First-principles data

DFT (PBEsol) run on Sr₃Y₂Ag₂O₅Se₂ [I4/mmm] finished: Debye characteristic temperature from elastic data = 288.0 K
DFT (PBEsol) run on Rb2AuBr [Cmcm] finished: Debye characteristic temperature from elastic data = 118.9 K
DFT (PBEsol) run on Cs₂NaLiZn₂O₄ [Cm] finished: Debye characteristic temperature from elastic data = 276.1 K
hybrid DFT (HSE06) run on Sr₂CdSn₃ [Cm] finished: Debye characteristic temperature from elastic data = 170.8 K
DFT (PBEsol) run on Ca4Mg2Sb3As [Cm] finished: Debye characteristic temperature from elastic data = 265.3 K, hole effective mass (harmonic mean over directions) = 0.344 mₑ
MACE-MPA-0 (machine-learned potential) run on Sr4PbTeSe4 [I4/m] finished: Debye characteristic temperature from elastic data = 232.7 K
DFT (PBEsol) run on Sr₃Ca₅N₄Se [Cm] finished: Debye characteristic temperature from elastic data = 262.2 K
DFT (r2SCAN) run on TiNbCN [P4/mmm] finished: Debye characteristic temperature from elastic data = 823.7 K
DFT (PBEsol) run on AlNb₄ [C2/m] finished: Debye characteristic temperature from elastic data = 326.3 K
DFT (PBEsol) run on NbRuRhAl [I4̄m2] finished: Debye characteristic temperature from elastic data = 426.4 K
DFT (PBEsol) run on BaHfAs2O8 [C2/m] finished: Debye characteristic temperature from elastic data = 330.7 K
MACE-MPA-0 (machine-learned potential) run on MoNi3 [Pmmm] finished: Debye characteristic temperature from elastic data = 439.0 K
DFT (PBEsol) run on Hg₂Zn₄S₅Se [R3m] finished: Debye characteristic temperature from elastic data = 249.8 K
DFT (PBEsol) run on Li₂Mg₂AsP [P4̄m2], 1 + 1 superlattice finished: Debye characteristic temperature from elastic data = 497.1 K
DFT (PBEsol) run on HfYB₄ [Pmmm] finished: Debye characteristic temperature from elastic data = 747.5 K
HISS+SOC run on Nb₂Sn [Cmmm] finished: Debye characteristic temperature from elastic data = 342.5 K
hybrid DFT (HSE06) run on RuIr₂Ag [P3m1] finished: Debye characteristic temperature from elastic data = 321.3 K
HSE12 run on Li₂InAlTe₄ [I4̄] finished: Debye characteristic temperature from elastic data = 185.3 K
hybrid DFT (HSE06) run on LaPtP [P6̄m2] finished: Debye characteristic temperature from elastic data = 292.1 K
DFT (PBEsol) run on TaAu₅ [C2/m] finished: Debye characteristic temperature from elastic data = 188.1 K
DFT (PBEsol) run on CuSn₄ [Ccce] finished: Debye characteristic temperature from elastic data = 178.1 K
DFT (PBEsol) run on Ta5Pb [Cmmm] finished: Debye characteristic temperature from elastic data = 250.1 K
DFT (PBEsol) run on Ta₂W [I4/mmm] finished: Debye characteristic temperature from elastic data = 253.1 K
WC run on KScTe₂ [R3̄m] finished: Debye characteristic temperature from elastic data = 220.4 K